Simulation summary

Within r2SCAN, magnesium cadmium tin sulfide (Mg2CdSnS4) in R3m is found to have a heat of formation of -1.10 eV per atom.

hafnium zirconium nitride (HfZrN2) in P-3m1 was studied in r2SCAN, where its heat of formation equals -1.89 eV per atom.

tantalum niobium tungsten carbide (Ta2NbW3C4) in Pm was studied in mBEEF, where its electronic density of states near the Fermi level (within about 0.4 eV) equals 0.426 states/eV per atom.

Within PET-OMat-S (machine-learned potential), Pd2AuCu3 in P4/mmm is found to have a heat of formation of -0.13 eV per atom.

Sc3HfZr2P6 in C2/m was studied in PBEsol (remark: without LO-TO splitting), where its highest phonon wavenumber at q = 0 (without LO–TO splitting) equals 357 cm-1.

GaGeSb2 in R-3m was studied in r2SCAN, where its electronic density of states near the Fermi level (within about 0.2 eV) equals 0.479 states/eV per atom and its average band velocity magnitude at EF equals 11.32 10⁵ m/s.

Within Stillinger-Weber (force field), Zn2Cd3Se2Te3 in R3m ((0001) plane strained biaxially by +0.75%) is found to have a strain energy per atom of 0.964 meV atom⁻¹ and a mean in-plane normal stress in the tension-positive convention of 0.708 GPa.

Within PBEsol, AlBP2 in P-4m2 (at 12 GPa) (remark: without LO-TO splitting) is found to have a highest phonon wavenumber at q = 0 (without LO–TO splitting) of 724 cm-1.